Calculated properties

When the reaction Ru(PhEt)(Et-chd) → Ru(PhEt)* + Et-chd (with further changes of bonds; Ru(PhEt)(Et-chd) = (1-ethyl-1,4-cyclohexadiene)(ethylbenzene)ruthenium) on TiN(111), with a full layer of O in the places of the next N, and H on one O in three (0.93 nm² cell, gas at 10 Pa) is calculated with transition-state theory on r2SCAN+rVV10 (remark: this method missed its lab check on sticking probabilities; crowded by its periodic images; from a constrained structure, not a true saddle; other bonds change too; with estimated vibrations), the log10 of the net rate per site in s⁻¹ at 150 °C, ignoring competing reactions is -5.6, the log10 of the net rate per site in s⁻¹ at 250 °C, ignoring competing reactions is -4.5, the log10 of the net rate per site in s⁻¹ at 350 °C, ignoring competing reactions is -4.4 and the log10 of the net rate per site in s⁻¹ at 450 °C, ignoring competing reactions is -4.3.